Calculated properties

We ran optB86b-vdW on a stack of α-In2Se3-type In2S3 (fourfold side up), α-In2Se3-type In2S3 (fourfold side down) and α-In2Se3-type In2S3 (fourfold side down) (bottom to top) in AcBbA BcCaB CaAbC stacking (sites lettered from the bottom, anions in capitals) (remark: not checked against measurements; rough, as the gap is nearly or fully closed; this method probably binds layers somewhat too strongly) and found that its interlayer binding energy (per interface) is 19.47 meV/Å².

We ran r2SCAN+rVV10 on the HfSSe-on-SnS2 bilayer, with the HfSSe layer ordered Se-Hf-S upward, going from AbC AbC to AbC BcA stacking by sliding (sites lettered from the bottom, anions in capitals, strained to a common lattice) (remark: not checked against measurements) and found that its interlayer binding energy (in AbC AbC stacking) is 16.63 meV/Å², its sliding barrier (out of AbC AbC stacking) is 20.69 meV per unit cell, its sliding barrier per area (out of AbC AbC stacking) is 1.773 meV/Å², its sliding barrier (out of AbC BcA stacking) is 9.69 meV per unit cell and its peak interlayer shear stress (out of AbC AbC stacking) is 386 MPa.

We ran r2SCAN+rVV10 on the ZrSSe/SnSe2 heterobilayer (ZrSSe on top, ordered Se-Zr-S from the bottom) under interlayer sliding from AbC AcB to AbC BaC stacking (sites lettered from the bottom, anions in capitals, strained to a common lattice) (remark: not checked against measurements) and found that its interlayer binding energy (in AbC BaC stacking) is 16.62 meV/Å², its sliding barrier (out of AbC BaC stacking) is 18.98 meV per unit cell, its sliding barrier per area (out of AbC BaC stacking) is 1.539 meV/Å², its sliding barrier (out of AbC AcB stacking) is 9.28 meV per unit cell and its peak interlayer shear stress (out of AbC BaC stacking) is 332 MPa.

We ran rev-vdW-DF2 on a bilayer of H-WSTe (S-W-Te from the bottom) on H-WSTe (Te-W-S from the bottom) sliding from AbA BaB to AbA CbC stacking (sites lettered from the bottom, anions in capitals) (remark: not checked against measurements; sensitive to the choice of valence shells) and found that its interlayer binding energy (in AbA CbC stacking) is 22.24 meV/Å², its sliding barrier (out of AbA CbC stacking) is 17.52 meV per unit cell, its sliding barrier per area (out of AbA CbC stacking) is 1.806 meV/Å², its sliding barrier (out of AbA BaB stacking) is 14.27 meV per unit cell and its peak interlayer shear stress (out of AbA CbC stacking) is 489 MPa.